DFT results

Ga5N2As3 (space group R3m, no. 160), pressure: 6 GPa
functional: DFT (r2SCAN)
remark: without LO-TO splitting
highest phonon wavenumber at q = 0 (without LO–TO splitting): 649 cm⁻¹

TiNb2CN2 (space group I4/mmm, no. 139)
functional: DFT (PBEsol)
remark: without LO-TO splitting
highest phonon wavenumber at q = 0 (without LO–TO splitting): 725 cm⁻¹